First-principles data

Ta-for-Si substitution at the (011) twin interface in TiSi2 with the C54 structure, 1 solute atom per 1.13 nm², axes chosen with a < b < c; RPBE (remark: not checked against measurements); min E_seg vs. substitutional solute in bulk TiSi2 (E_seg < 0: segregation favored) -0.13 eV
Al substituting for Si at the coincidence interface of C54 TiSi2(001) with Si-terminated 3C-SiC(111), substituting for Si 3.2 Å from the interface plane, one solute atom per 0.59 nm², matched at 3:7 surface cells, rotated by 10.7°, SiC strained by 1.6% and 1%, with a the shortest axis and c the longest; r²SCAN (remark: not checked against measurements; an idealized interface, with no sites tried inside the SiC); segregation energy relative to a substitutional site in bulk TiSi2 (negative = favorable segregation) -0.47 eV